orthorhombic Sr-Ag-Sn compound Sr2Ag5Sn3 [#72], neutral V_Sr
functional: DFT-r2SCAN
vacancy-induced Δμ_tot: 0.00 μB